At the LAK on r²SCAN geometries level, an H atom (neighbours Ga at 1.67 Å (which has 3 O), In at 1.88 Å (5 O); nearest O at 2.53 and 2.56 Å; H at 2.20 Å) at an O vacancy holding two H (charge 0; as two H on metals; the missing O was bonded to 1 In, 1 Ga and 2 Zn; nearest metals Ga at 1.8 Å, Zn at 2.0 Å, In at 2.2 Å, Zn at 2.3 Å and In at 3.6 Å) in amorphous InGaZnO4 (cooled at 270 K/ps) (remark: such values missed their lab check, which had only other elements; a learned potential made the glass) shows a ²H quadrupole coupling constant C_Q of 0.091 MHz and an electric-field-gradient (EFG) asymmetry η of 0.02.